Relaxed structures from a DFT study of an In vacancy near the interface of Al2O3 on In-terminated InP(001)

They can include metastable forms and reference structures, such as a clean host or a free molecule. Learned potentials proposed many of the starting structures, and made any amorphous part.

A periodic cell (Al58H2In55O98P48, charge -2, net moment 1 μB), relaxed in r2SCAN:
261
Lattice="11.8136 0 0 0 11.8136 0 0.3338 0.4991 31.6408" pbc="T T T"
In 0.448 0.173 0.01
O 7.878 10.851 0.081
In 9.015 3.103 0.206
In 11.493 6.286 0.188
In 2.736 3.374 0.31
In 6.068 0.056 0.411
In 8.878 9.217 0.927
In 2.89 9.107 0.98
P 4.426 4.864 1.598
P 7.378 1.813 1.703
P 1.466 1.722 1.812
P 10.266 4.688 1.765
P 7.208 7.56 1.797
P 1.308 7.448 1.865
P 10.593 10.804 1.852
P 4.506 10.673 2.016
In 5.809 3.33 3.105
In 8.9 0.313 3.21
In 11.778 3.204 3.229
In 8.747 6.152 3.243
In 2.96 6.071 3.276
In 11.791 9.137 3.319
In 2.914 0.344 3.369
In 5.935 9.055 3.405
P 4.479 1.799 4.734
P 7.318 4.652 4.737
P 10.297 7.596 4.73
P 10.304 1.774 4.773
P 1.456 4.628 4.766
P 4.355 7.615 4.801
P 1.501 10.569 4.802
P 7.432 10.633 4.752
In 11.779 0.24 6.209
In 5.911 0.271 6.215
In 2.95 3.176 6.237
In 8.809 3.214 6.238
In 5.877 6.136 6.226
In 11.789 6.129 6.21
In 8.855 9.096 6.211
In 2.932 9.096 6.3
P 1.471 1.682 7.703
P 7.369 1.721 7.741
P 4.423 4.645 7.717
P 10.316 4.664 7.72
P 1.44 7.592 7.731
P 7.369 7.62 7.692
P 10.331 10.549 7.7
P 4.432 10.593 7.721
In 2.905 0.195 9.214
In 8.844 0.199 9.171
In 11.799 3.15 9.171
In 5.902 3.203 9.221
In 2.937 6.1 9.176
In 8.857 6.164 9.185
In 5.89 9.085 9.18
In 11.759 9.051 9.204
P 10.353 1.631 10.645
P 4.413 1.685 10.649
P 4.441 7.554 10.64
P 1.439 4.651 10.651
P 7.402 4.697 10.679
P 10.31 7.592 10.736
P 1.406 10.514 10.69
P 7.395 10.519 10.661
In 5.918 0.21 12.095
In 2.912 3.154 12.092
In 8.937 3.195 12.069
In 2.856 8.934 12.077
In 11.799 6.082 12.206
In 5.979 6.202 12.2
In 8.814 9.057 12.228
In 11.685 11.904 12.23
P 4.421 10.409 13.405
P 1.408 1.665 13.523
P 7.445 1.729 13.486
P 4.445 4.641 13.511
P 10.379 4.548 13.669
P 1.418 7.575 13.707
P 7.428 7.612 13.826
P 10.174 10.493 13.824
In 2.884 11.866 14.759
In 5.984 3.22 14.933
In 2.995 6.046 15.041
In 8.751 0.404 15.243
In 11.764 2.965 15.197
In 5.804 9.169 15.158
In 8.994 6.011 15.256
In 11.553 8.826 15.31
P 4.793 1.201 16.04
P 1.362 10.567 16.344
P 1.838 4.244 16.448
P 6.383 11.485 16.464
P 7.401 4.49 16.633
P 4.518 7.478 16.553
P 10.464 1.449 16.793
P 10.367 7.276 16.957
In 2.865 8.993 17.598
In 3.318 2.475 17.702
In 0.487 5.806 17.917
In 6.482 6.459 17.939
In 8.983 3.008 18.122
O 1.394 7.688 18.371
O 7.211 8.218 18.444
In 0.927 11.708 18.585
O 1.633 1.862 18.832
In 6.525 11.873 18.971
O 4.546 3.268 19.132
H 9.684 4.212 19.165
O 2.642 10.389 19.194
O 7.955 1.553 19.278
O 8.279 10.55 19.54
O 3.484 6.002 19.617
O 4.474 0.682 19.74
O 0.699 4.645 19.787
Al 7.125 9.203 19.836
Al 4.672 4.807 19.925
Al 0.817 8.336 19.854
O 11.153 9.286 19.949
O 5.559 10.112 19.944
O 6.166 5.772 19.958
Al 1.146 2.938 20.156
O 11.525 11.713 20.234
Al 9.929 10.744 20.293
Al 3.966 10.859 20.288
Al 4.439 2.236 20.737
O 11.766 7.104 20.833
O 11.447 2.507 20.966
O 2.257 8.343 20.964
Al 8.046 1.538 21.061
Al 3.136 6.828 21.068
O 6.288 2.211 21.161
O 2.612 2.959 21.169
Al 0.466 5.53 21.298
O 9.559 0.559 21.413
O 7.192 8.198 21.358
O 4.765 4.035 21.55
Al 6.212 6.705 21.497
Al 10.814 8.483 21.608
O 9.469 9.728 21.711
Al 11.373 0.838 21.843
O 8.558 3.167 21.757
O 3.165 10.664 21.947
O 2.131 5.66 22.035
Al 10.304 3.311 22.101
Al 6.683 3.723 22.142
O 4.554 6.947 22.109
O 7.31 12 22.14
O 4.271 1.18 22.325
O 10.936 4.958 22.327
O 1.254 0.922 22.549
Al 3.071 4.102 22.53
Al 2.132 9.273 22.515
O 6.9 5.471 22.569
O 0.311 9.177 22.642
O 9.777 7.476 22.669
Al 8.357 8.645 22.719
Al 5.947 1.097 22.805
Al 8.945 11.514 23.019
Al 2.855 12.126 22.995
O 10.827 11.544 23.331
O 11.002 2.325 23.401
O 6.464 2.711 23.586
Al 10.239 6.064 23.599
O 1.613 3.76 23.724
O 2.837 8.111 23.706
O 4.141 4.769 23.832
Al 1.064 2.067 23.949
Al 3.809 6.586 23.929
O 8.467 10.028 23.931
Al 11.796 10.293 24.016
O 8.779 1.166 24.133
O 7.544 7.746 24.056
Al 7.222 6.045 24.246
O 1.81 10.376 24.212
O 8.93 5.224 24.399
O 2.795 1.262 24.526
O 6.108 0.452 24.569
O 11.707 6.386 24.559
Al 7.281 1.763 24.806
Al 1.175 5.125 24.846
O 5.273 6.841 24.875
Al 10.295 1.613 25.026
Al 2.398 8.985 25.191
Al 8.14 8.968 25.336
O 12.078 1.437 25.391
Al 5.026 4.6 25.362
O 6.78 4.781 25.402
O 2.613 5.972 25.365
O 10.993 9.572 25.408
O 6.327 9.576 25.617
Al 8.525 4.129 25.833
O 9.434 7.601 25.75
O 10.205 3.312 25.896
Al 11.361 7.783 25.855
Al 6.035 11.256 26.028
Al 3.675 1.427 26.056
O 4.607 2.99 26.101
Al 5.389 8.161 26.079
O 7.792 2.517 26.259
O 1.248 8.326 26.33
O 3.717 8.783 26.316
O 9.727 0.443 26.423
O 1.036 4.3 26.423
O 4.532 11.828 26.729
O 8.584 9.721 26.929
Al 10.264 10.517 26.897
Al 0.738 0.995 26.997
O 4.522 5.337 27.011
Al 2.627 5.109 27.135
Al 11.391 3.611 27.199
Al 9.353 6.646 27.227
O 11.119 6.564 27.185
O 6.605 7.448 27.225
O 12.056 11.187 27.229
O 2.38 1.472 27.301
O 8.732 5.018 27.376
O 6.904 12.093 27.363
Al 8.436 1.218 27.512
Al 2.595 8.12 27.713
Al 4.845 3.649 27.861
O 11.518 2.024 28.007
O 1.936 6.453 28.092
Al 5.617 6.303 28.254
Al 7.673 8.83 28.277
O 3.098 3.818 28.35
O 10.818 9.436 28.436
O 4.184 7.572 28.463
Al 5.368 12.179 28.517
O 4.886 2.084 28.604
O 6.272 4.567 28.551
Al 12.099 6.157 28.561
O 8.833 2.597 28.672
O 8.868 7.455 28.659
O 6.118 9.661 28.669
Al 8.022 4.161 28.813
O 11.684 4.45 28.787
O 1.985 9.556 28.82
Al 0.383 10.427 28.794
Al 3.061 1.961 28.937
O 9.176 12.038 28.957
Al 10.492 1.362 29.349
O 3.684 11.962 29.329
Al 5.171 8.521 29.581
Al 10.025 8.394 29.697
O 11.493 7.132 29.817
O 8.481 9.505 29.792
O 6.101 7.035 29.91
Al 3.014 10.512 29.947
O 11.702 11.804 29.855
Al 8.018 11.173 29.972
O 6.443 12.048 29.987
O 1.73 2.189 30.121
Al 0.552 3.518 30.167
O 8.334 4.749 30.446
O 10.896 2.524 30.728
O 4.137 9.356 30.696
H 4.229 3.049 30.916
O 1.243 4.774 31.197
O 2.059 10.852 31.378
O 10.347 8.421 31.462
In 6.929 6.1 31.596

A periodic cell (Al58H2In55O98P48, charge -1), relaxed in r2SCAN:
261
Lattice="11.8136 0 0 0 11.8136 0 0.3338 0.4991 31.6408" pbc="T T T"
In 6.437 5.717 0.001
In 0.499 0.152 0.067
In 8.97 3.053 0.133
O 7.861 10.853 0.11
In 2.746 3.303 0.223
In 11.508 6.276 0.16
In 6.04 0.047 0.425
In 8.893 9.219 0.878
In 2.911 9.083 0.981
P 4.502 4.75 1.547
P 7.398 1.777 1.694
P 10.271 4.636 1.691
P 1.527 1.712 1.823
P 1.345 7.399 1.837
P 7.29 7.481 1.765
P 10.621 10.765 1.841
P 4.528 10.628 2.031
In 5.875 3.263 3.142
In 8.939 0.286 3.196
In 11.789 3.179 3.194
In 3.039 6.056 3.224
In 8.823 6.076 3.247
In 11.828 9.091 3.304
In 2.946 0.305 3.388
In 5.944 8.976 3.373
P 4.518 1.755 4.734
P 1.523 4.592 4.689
P 7.361 4.62 4.738
P 10.341 7.552 4.709
P 7.472 10.554 4.686
P 10.339 1.746 4.752
P 4.395 7.56 4.79
P 1.523 10.528 4.788
In 5.958 0.199 6.188
In 11.806 0.207 6.201
In 2.977 3.144 6.224
In 8.85 3.173 6.241
In 5.917 6.093 6.239
In 11.855 6.084 6.176
In 8.892 9.051 6.197
In 2.96 9.059 6.288
P 1.5 1.651 7.681
P 7.4 1.667 7.71
P 4.447 4.608 7.703
P 10.367 4.634 7.688
P 1.474 7.553 7.71
P 7.405 7.59 7.679
P 10.357 10.513 7.679
P 4.466 10.551 7.697
In 2.937 0.162 9.198
In 8.873 0.161 9.166
In 11.83 3.116 9.166
In 5.93 3.154 9.203
In 2.967 6.066 9.174
In 8.9 6.128 9.17
In 11.787 9.014 9.19
In 5.92 9.05 9.177
P 10.376 1.602 10.628
P 4.437 1.652 10.633
P 1.463 4.621 10.638
P 7.43 4.66 10.647
P 4.467 7.525 10.627
P 7.418 10.491 10.65
P 10.336 7.562 10.721
P 1.432 10.485 10.666
In 2.936 3.124 12.086
In 8.957 3.163 12.06
In 2.88 8.907 12.069
In 5.94 11.996 12.093
In 11.822 6.052 12.201
In 6.006 6.166 12.185
In 8.835 9.028 12.221
In 11.71 11.875 12.218
P 4.437 10.387 13.396
P 1.424 1.642 13.511
P 7.459 1.709 13.479
P 4.463 4.617 13.5
P 10.394 4.521 13.656
P 1.438 7.55 13.694
P 7.441 7.586 13.811
P 10.192 10.472 13.807
In 2.899 11.845 14.753
In 5.996 3.2 14.933
In 3.013 6.022 15.037
In 8.764 0.381 15.239
In 11.78 2.943 15.194
In 9.007 5.987 15.244
In 5.813 9.145 15.156
In 11.57 8.807 15.299
P 4.802 1.184 16.038
P 1.371 10.551 16.332
P 1.852 4.222 16.446
P 6.393 11.466 16.458
P 7.411 4.479 16.628
P 4.523 7.462 16.555
P 10.471 1.431 16.79
P 10.38 7.256 16.94
In 2.869 8.983 17.602
In 3.325 2.446 17.717
In 0.5 5.791 17.911
In 6.494 6.449 17.942
In 8.985 2.994 18.119
O 1.387 7.683 18.367
O 7.203 8.215 18.449
In 0.914 11.705 18.568
O 1.623 1.856 18.839
In 6.513 11.874 18.966
O 4.541 3.271 19.138
H 9.693 4.191 19.163
O 2.634 10.394 19.183
O 7.934 1.561 19.281
O 8.261 10.555 19.538
O 3.469 6.003 19.611
O 4.461 0.693 19.742
O 0.684 4.641 19.79
Al 0.797 8.333 19.844
Al 7.109 9.206 19.838
Al 4.66 4.813 19.925
O 11.137 9.287 19.942
O 5.545 10.12 19.942
O 6.156 5.774 19.963
Al 1.135 2.936 20.161
O 11.508 11.714 20.218
Al 9.912 10.742 20.285
Al 3.95 10.868 20.284
Al 4.429 2.244 20.745
O 11.747 7.106 20.829
O 11.44 2.509 20.989
O 2.239 8.349 20.955
Al 8.029 1.55 21.064
Al 3.117 6.833 21.059
O 6.273 2.222 21.175
O 2.601 2.963 21.173
Al 0.446 5.532 21.297
O 9.544 0.571 21.41
O 7.172 8.208 21.365
Al 6.196 6.713 21.497
O 4.751 4.048 21.555
Al 10.796 8.484 21.604
O 9.455 9.729 21.703
Al 11.364 0.827 21.82
O 8.543 3.178 21.765
O 3.14 10.68 21.942
O 2.112 5.668 22.032
Al 10.288 3.316 22.115
Al 6.672 3.739 22.148
O 4.534 6.953 22.103
O 7.303 12.023 22.164
O 4.259 1.189 22.34
O 10.914 4.968 22.333
Al 3.056 4.112 22.528
Al 2.115 9.282 22.503
O 1.231 0.939 22.556
O 6.888 5.488 22.582
O 0.296 9.181 22.638
O 9.757 7.485 22.674
Al 8.343 8.661 22.719
Al 5.935 1.118 22.822
Al 8.939 11.542 23.025
Al 2.834 12.139 23
O 10.822 11.559 23.313
O 10.976 2.375 23.448
O 6.452 2.737 23.599
Al 10.213 6.071 23.602
O 1.598 3.775 23.726
O 2.822 8.127 23.7
O 4.121 4.784 23.834
Al 1.027 2.089 23.947
Al 3.792 6.601 23.915
O 8.467 10.051 23.929
Al 11.782 10.306 24.002
O 7.533 7.774 24.071
O 8.779 1.178 24.161
O 1.792 10.389 24.212
Al 7.194 6.073 24.258
O 8.908 5.257 24.444
O 2.773 1.265 24.54
O 6.102 0.486 24.597
O 11.679 6.407 24.565
Al 7.281 1.793 24.814
Al 1.149 5.145 24.834
O 5.262 6.872 24.852
Al 10.266 1.67 25.07
Al 2.38 8.994 25.184
Al 8.135 9.004 25.334
O 12.054 1.486 25.414
Al 5.003 4.603 25.357
O 6.748 4.816 25.426
O 2.583 5.997 25.352
O 10.977 9.606 25.407
O 6.326 9.616 25.622
O 9.413 7.647 25.774
Al 8.482 4.176 25.889
Al 11.334 7.807 25.855
O 10.169 3.355 25.968
Al 5.385 8.195 26.041
Al 3.671 1.435 26.055
O 4.58 3.01 26.113
Al 6.053 11.294 26.059
O 7.772 2.553 26.269
O 1.227 8.352 26.338
O 3.704 8.786 26.311
O 1.016 4.323 26.424
O 9.712 0.509 26.488
O 4.543 11.856 26.756
O 8.574 9.772 26.931
Al 10.25 10.562 26.879
Al 0.74 1.015 26.993
O 4.478 5.365 26.992
Al 2.601 5.128 27.112
Al 11.393 3.625 27.22
O 11.086 6.573 27.183
Al 9.321 6.68 27.239
O 6.559 7.491 27.235
O 12.049 11.212 27.229
O 2.378 1.479 27.309
O 8.642 5.083 27.438
O 6.914 12.129 27.411
Al 8.407 1.328 27.586
Al 2.586 8.132 27.701
Al 4.797 3.685 27.867
O 11.528 2.034 28.042
O 1.923 6.47 28.08
Al 5.545 6.358 28.242
Al 7.669 8.889 28.276
O 3.055 3.839 28.356
O 10.817 9.451 28.418
Al 12.088 6.171 28.538
O 4.154 7.6 28.495
Al 5.37 12.218 28.53
O 4.873 2.121 28.614
O 6.152 4.657 28.617
O 8.844 7.499 28.672
O 6.117 9.713 28.672
O 8.579 2.711 28.77
O 11.669 4.468 28.803
O 2.005 9.567 28.822
Al 0.409 10.401 28.759
Al 3.056 1.969 28.937
Al 7.878 4.286 28.896
O 9.198 12.151 29.035
O 3.681 11.99 29.348
Al 10.644 1.259 29.404
Al 5.164 8.577 29.566
Al 10.03 8.42 29.682
O 11.497 7.146 29.8
O 8.502 9.571 29.787
O 6.087 7.099 29.925
O 11.788 11.748 29.883
Al 3.018 10.535 29.958
Al 8.025 11.235 29.989
O 6.435 12.077 30.011
O 1.735 2.195 30.143
Al 0.554 3.525 30.16
O 8.107 4.855 30.609
O 10.904 2.511 30.718
O 4.153 9.392 30.703
H 4.278 2.994 30.876
O 1.268 4.764 31.195
O 10.362 8.419 31.443
O 2.091 10.845 31.413

A periodic cell (Al58H2In55O98P48, charge -1), relaxed in r2SCAN:
261
Lattice="11.8136 0 0 0 11.8136 0 0.3338 0.4991 31.6408" pbc="T T T"
In 6.455 5.72 0.007
In 0.5 0.151 0.067
In 8.986 3.057 0.137
O 7.883 10.864 0.102
In 2.755 3.317 0.219
In 11.503 6.303 0.157
In 6.058 0.058 0.419
In 8.917 9.243 0.895
In 2.929 9.102 1.004
P 4.51 4.772 1.542
P 7.404 1.797 1.693
P 10.279 4.66 1.687
P 1.533 1.732 1.818
P 1.348 7.421 1.838
P 7.304 7.507 1.759
P 10.633 10.799 1.852
P 4.543 10.66 2.034
In 5.888 3.297 3.139
In 8.953 0.326 3.2
In 11.813 3.217 3.186
In 3.056 6.088 3.218
In 8.838 6.112 3.243
In 0.035 9.128 3.306
In 2.962 0.347 3.384
In 5.967 9.011 3.368
P 4.53 1.799 4.732
P 10.354 1.798 4.744
P 1.537 4.638 4.685
P 7.371 4.665 4.731
P 10.348 7.603 4.702
P 7.485 10.598 4.682
P 4.407 7.606 4.779
P 1.537 10.578 4.786
In 5.98 0.255 6.181
In 11.827 0.269 6.195
In 2.997 3.199 6.219
In 8.873 3.234 6.231
In 11.874 6.147 6.16
In 5.934 6.151 6.231
In 8.911 9.11 6.195
In 2.985 9.118 6.277
P 1.512 1.723 7.678
P 7.421 1.734 7.694
P 4.463 4.672 7.694
P 10.386 4.708 7.67
P 1.484 7.626 7.692
P 7.419 7.654 7.672
P 4.483 10.616 7.685
P 10.366 10.591 7.671
In 2.974 6.139 9.149
In 2.966 0.242 9.183
In 8.899 0.254 9.164
In 5.962 3.229 9.187
In 11.853 3.211 9.155
In 8.923 6.2 9.157
In 5.946 9.13 9.167
In 11.809 9.105 9.171
P 4.465 1.739 10.612
P 10.381 1.733 10.622
P 1.483 4.71 10.639
P 7.466 4.728 10.634
P 4.473 7.599 10.589
P 1.44 10.589 10.645
P 7.432 10.591 10.634
P 10.362 7.649 10.696
In 2.899 9.002 12.017
In 5.969 0.292 12.093
In 2.987 3.225 12.071
In 8.972 3.263 12.114
In 6.007 6.227 12.129
In 11.761 0.236 12.184
In 11.832 6.149 12.191
In 8.873 9.134 12.179
P 4.428 10.489 13.335
P 1.471 1.788 13.525
P 7.467 1.809 13.523
P 4.532 4.675 13.501
P 10.404 4.667 13.704
P 1.485 7.644 13.657
P 7.399 7.711 13.703
P 10.203 10.667 13.719
In 2.99 11.997 14.733
In 5.996 3.253 15.045
In 3.039 6.074 15.002
In 11.698 9.12 15.102
In 5.917 9.374 15.075
In 11.894 3.166 15.236
In 8.885 6.17 15.165
In 8.667 0.377 15.284
P 4.985 1.087 16.113
P 2.144 4.153 16.428
P 4.541 7.637 16.445
P 1.427 10.764 16.36
P 10.623 7.358 16.607
P 6.546 11.359 16.642
P 10.411 1.678 16.706
P 7.461 4.6 16.655
In 2.858 9.089 17.55
In 6.315 6.486 17.884
In 3.516 1.755 18.051
In 0.268 0.365 18.242
In 9.034 3.157 18.315
In 1.628 5.636 18.317
In 9.386 8.664 18.265
O 1.464 7.684 18.366
O 7.353 8.125 18.562
O 1.522 1.95 18.791
H 9.786 4.492 19.13
O 8.218 1.574 19.217
O 4.46 3.181 19.195
O 2.312 10.051 19.344
O 8.502 10.24 19.378
O 3.351 5.884 19.665
O 3.906 0.643 19.833
Al 1.043 8.607 19.807
O 11.07 9.205 19.779
Al 6.905 9.338 19.837
O 0.757 4.594 19.925
O 6.016 5.834 19.912
O 5.253 9.879 19.914
Al 4.635 4.71 19.958
Al 1.142 2.882 20.243
O 11.506 11.665 20.189
Al 3.741 10.725 20.268
Al 9.928 10.768 20.363
Al 4.367 2.147 20.812
O 11.873 7.157 20.795
Al 7.967 1.448 20.917
O 11.397 2.455 20.976
O 6.238 2.131 21.13
O 2.304 8.284 21.091
Al 3.117 6.78 21.161
O 2.587 2.906 21.269
O 7.142 8.242 21.333
O 9.521 0.484 21.416
Al 0.442 5.572 21.351
Al 6.192 6.716 21.489
O 4.75 4.004 21.587
Al 10.845 8.411 21.568
O 8.506 3.106 21.736
O 9.518 9.657 21.693
Al 11.342 0.794 21.83
O 3.081 10.641 22.003
Al 10.244 3.281 22.1
Al 6.687 3.656 22.121
O 2.115 5.634 22.122
O 4.547 6.882 22.144
O 7.301 11.928 22.129
O 10.896 4.939 22.32
O 4.276 1.14 22.388
O 6.902 5.442 22.519
O 1.201 0.906 22.565
Al 3.043 4.064 22.595
O 9.77 7.424 22.63
O 0.292 9.198 22.588
Al 2.12 9.243 22.595
Al 8.357 8.623 22.679
Al 5.961 1.037 22.8
Al 8.904 11.53 23.046
Al 2.822 12.13 22.984
O 10.795 11.536 23.337
O 10.947 2.345 23.438
O 6.445 2.674 23.576
Al 10.199 6.03 23.601
O 1.574 3.735 23.77
O 2.817 8.077 23.778
O 4.11 4.736 23.878
O 8.46 10.002 23.904
Al 1.001 2.051 23.959
Al 3.772 6.549 23.97
O 7.533 7.716 24.02
Al 11.748 10.263 24.003
O 8.752 1.153 24.166
Al 7.193 6.013 24.214
O 1.736 10.308 24.276
O 8.898 5.2 24.426
O 2.744 1.227 24.542
O 6.115 0.425 24.591
O 11.663 6.37 24.57
Al 7.251 1.76 24.82
Al 1.125 5.105 24.867
O 5.251 6.831 24.878
Al 10.244 1.632 25.067
Al 2.348 8.944 25.253
Al 8.112 8.951 25.306
O 12.026 1.454 25.419
Al 5.002 4.561 25.388
O 6.744 4.772 25.402
O 2.562 5.947 25.392
O 10.948 9.549 25.404
O 6.306 9.56 25.606
O 9.38 7.591 25.765
Al 8.466 4.135 25.888
Al 11.307 7.761 25.872
O 10.146 3.315 25.975
Al 3.657 1.391 26.052
O 4.579 2.962 26.129
Al 5.359 8.154 26.061
Al 6.047 11.243 26.055
O 7.747 2.518 26.275
O 1.192 8.295 26.394
O 3.679 8.732 26.371
O 9.69 0.468 26.482
O 0.988 4.284 26.453
O 4.534 11.813 26.744
O 8.544 9.727 26.909
Al 10.222 10.521 26.875
Al 0.721 0.972 26.992
O 4.468 5.319 27.016
Al 2.582 5.08 27.138
Al 11.364 3.581 27.234
O 11.05 6.524 27.19
Al 9.285 6.644 27.242
O 12.031 11.168 27.225
O 2.361 1.435 27.305
O 6.526 7.455 27.257
O 8.609 5.046 27.437
O 6.903 12.084 27.412
Al 8.39 1.293 27.587
Al 2.557 8.074 27.754
Al 4.785 3.636 27.889
O 11.512 1.99 28.047
O 1.894 6.411 28.117
Al 5.523 6.32 28.273
Al 7.626 8.86 28.264
O 3.041 3.786 28.366
O 10.78 9.427 28.414
Al 12.049 6.126 28.55
Al 5.355 12.157 28.527
O 4.86 2.067 28.625
O 6.133 4.618 28.646
O 4.12 7.537 28.552
O 6.06 9.688 28.641
O 8.813 7.474 28.669
O 8.562 2.677 28.774
O 11.633 4.424 28.819
Al 0.381 10.365 28.762
Al 3.041 1.915 28.934
Al 7.864 4.253 28.905
O 1.97 9.518 28.857
O 9.192 12.12 29.03
O 3.658 11.94 29.335
Al 10.636 1.224 29.415
Al 5.142 8.551 29.576
Al 9.99 8.404 29.677
O 11.445 7.11 29.799
O 8.452 9.545 29.774
O 6.094 7.091 29.933
O 11.777 11.712 29.89
Al 2.992 10.501 29.972
Al 8.019 11.215 29.988
O 6.421 12.034 30.014
O 1.726 2.157 30.146
Al 0.552 3.496 30.168
O 8.112 4.844 30.609
O 10.903 2.479 30.729
O 4.142 9.371 30.719
H 4.284 3.005 30.874
O 1.268 4.748 31.184
O 10.371 8.457 31.428
O 2.092 10.845 31.435
